Simulation summary

We ran r2SCAN on orthorhombic lithium neptunium selenide Li$_{3}$NpSe$_{4}$ in Fmmm, No. 69 and found that its density of states within about 0.4 eV of the Fermi level is 0.334 states/eV per atom, its spin polarisation near the Fermi level is 98.18 % and its largest spin moment on one atom is 2.574 μB. When NbCo2 in I41/amd is calculated with SOGGA, the density of states within about 0.4 eV of the Fermi level is 0.743 states/eV per atom. When orthorhombic MnFe$_{4}$Pt$_{3}$Co$_{4}$ intermetallic in Pmmm, No. 47 is calculated with PBEsol (remark: doubtful: it relaxed to a cell whose proportions differ from the given one's by over 8%), the density of states within about 0.4 eV of the Fermi level is 1.087 states/eV per atom, the spin polarisation near the Fermi level is -19.11 %, the shear modulus (Hill average) is 95.89 GPa, the Young's modulus (Hill average) is 249.1 GPa, the largest spin moment on one atom is 3.179 μB and the Poisson's ratio (Hill average) is 0.299. When rhombohedral OsP$_{6}$O$_{12}$ in R$\bar{3}$, No. 148 is calculated with rev-vdW-DF2, the density of states within about 0.4 eV of the Fermi level is 0.290 states/eV per atom, the spin polarisation near the Fermi level is 30.41 % and the largest spin moment on one atom is 1.314 μB. When alpha-ThSi2-type LaSi2 in I41/amd is calculated with WC, the density of states within about 0.4 eV of the Fermi level is 0.533 states/eV per atom. We ran r2SCAN on tetragonal CrPt$_{6}$Au intermetallic in P4/mmm, No. 123 (NM calculation) and found that its density of states within about 0.4 eV of the Fermi level is 1.190 states/eV per atom and its energy relative to the ferromagnetic start is 1027 meV per Cr atom. We ran r2SCAN on orthorhombic lanthanum copper oxide La$_{2}$Cu$_{2}$O$_{5}$ in Pbam, No. 55 and found that its density of states within about 0.4 eV of the Fermi level is 0.240 states/eV per atom. We ran LDA on cubic Nb$_{8}$Ti$_{3}$AlMo$_{4}$ intermetallic in Pm$\bar{3}$m, No. 221 and found that its density of states within about 0.4 eV of the Fermi level is 1.161 states/eV per atom. We ran WC on triclinic hafnium titanium zirconium oxide HfTiZr$_{2}$O$_{2}$ in P1, No. 1 (P = 3 GPa) and found that its density of states within about 0.4 eV of the Fermi level is 0.385 states/eV per atom. When cubic SnSTe in F$\bar{4}$3m, No. 216 (with the lattice vectors of ReSTe) is calculated with revTPSS, the density of states within about 0.4 eV of the Fermi level is 0.315 states/eV per atom. When Ir2CoPdSi2 in P3m1 (on the lattice of Ir2CoNiSi2) is calculated with HSE06, the density of states within about 0.4 eV of the Fermi level is 0.280 states/eV per atom, the spin polarisation near the Fermi level is -8.71 % and the largest spin moment on one atom is 1.930 μB. We ran PBEsol on rhombohedral copper aluminum manganese selenide CuAl$_{4}$MnSe$_{8}$ in R3m, No. 160 and found that its density of states within about 0.4 eV of the Fermi level is 0.250 states/eV per atom, its spin polarisation near the Fermi level is 8.08 % and its largest spin moment on one atom is 3.616 μB. When trigonal WVSTe$_{3}$ in P3m1, No. 156 (with the lattice vectors of WMoSTe$_{3}$) is calculated with vdW-DF-cx, the density of states within about 0.4 eV of the Fermi level is 0.382 states/eV per atom, the spin polarisation near the Fermi level is -14.72 % and the largest spin moment on one atom is 0.941 μB. When Cr2TiW2N5 in P3m1 (P3m1 order with 5% unlike pairs) is calculated with BEEF-vdW (remark: doubtful), the density of states within about 0.4 eV of the Fermi level is 0.583 states/eV per atom and the largest spin moment on one atom is 1.191 μB. When rhombohedral calcium palladium oxide CaPd$_{4}$O$_{8}$ in R$\bar{3}$m, No. 166 (biaxially strained by -3% in the (0001) plane) is calculated with PBEsol (remark: doubtful: the average over energy may be far from the value at the Fermi level itself, and can even change the other way), the density of states within about 0.4 eV of the Fermi level is 0.797 states/eV per atom. We ran PBEsol on orthorhombic Co$_{2}$Ni$_{3}$Cu$_{2}$Al$_{7}$ intermetallic in Amm2, No. 38 (biaxially strained by -3% in the (010) plane) and found that its density of states within about 0.4 eV of the Fermi level is 0.373 states/eV per atom, its energy relative to the unstrained cell is 26.00 meV/atom and its mean in-plane stress, positive in tension is -12.43 GPa.